{"formula": "near-interfacial V_O in an amorphous SiO2/InGaZnO4 bilayer, both layers amorphous", "case": "at a depth of 0.1 Å in amorphous SiO2 from interface 2, with 2 In and 1 Si nearest neighbors", "xc": "TASK", "remark": "one site in one model; a nearby site is lower; a lower state of another sort isn't counted; the same calculation in HSE06 missed its lab check", "(+2/0) charge transition level above the VBM of amorphous InGaZnO4 [eV]": 1.02}
{"formula": "S-decorated O vacancy near the interface of amorphous Al2O3 on amorphous InGaZnO4", "case": "0.7 Å into the a-InGaZnO4 from interface 2", "xc": "r²SCAN", "remark": "one site in one model; the glass itself may hold the carrier; includes a wider rearrangement of the stack; an unsure charge correction; the same calculation in HSE06 missed its lab check", "(+4/0) charge transition level above the VBM of amorphous InGaZnO4 [eV]": 1.00}